Calculated properties

According to r²SCAN+rVV10, the band of the O-H stretch of weakly hydrogen-bonded OH bonded to Si (the higher in wavenumber of 2 such; 2 modes per cell) at the reacting site after the step O-Ru(C5H5)* + HCOOH → O-Ru(O2CH)* + CpH (earlier: RuCp2 binds at O-H and loses Cp as CpH) on α-cristobalite SiO$_{2}$(101) slab bearing 4.9 single silanols (≡Si-OH) per square nanometer of surface (1.6 nm² cell) (remark: not checked against measurements; the product may have lower forms) has an infrared band strength per cell for out-of-plane polarisation of 23 km/mol.